LAK on r2SCAN geometries run on a-InGaZnO4 model prepared by cooling at 3 K/ps, In atom (with a share of the trapped electrons; neighbours O at 2.13, 2.23, 2.38 and 2.46 Å; nearest metal Ga at 3.14 Å; 3.99 Å from the defect) at interstitial H (charge -1; as a hydroxyl; nearest metals Zn at 2.4 Å, Ga at 2.5 Å, In at 2.6 Å, In at 2.7 Å and Zn at 3.0 Å) (remark: such values missed their lab check, which had only other elements; a learned potential made the glass; it may ionize in a larger cell; metals trap two of the electrons, and in HSE06 such forms are almost never as stable as charge +1; includes a lasting rearrangement of the glass) finished: ¹¹⁵In nuclear quadrupole coupling constant (C_Q) = -226 MHz, EFG asymmetry parameter η = 0.77